Crystal & Symmetry & Method & net spin moment [μB per atom] \\
\hline
O$_7$Ta$_2$Th & C2/m & DFT (r2SCAN) & 0.00 \\
C$_8$CsP & Pnma & r2SCAN+rVV10 & 0.00 \\
Gd$_2$O & Pn$\bar{3}$m & DFT (r2SCAN) & 0.00 \\
As$_3$IrTh$_4$ & P4/nmm & DFT (r2SCAN) & 0.00 \\